| formula | space group | case | theory | cell volume per atom [Å3/atom] |
|---|---|---|---|---|
| tetragonal VInCd2As4 | I-4, tetragonal | +0.75% biaxial strain in the (001) plane | DFT-HSE06 | 26 |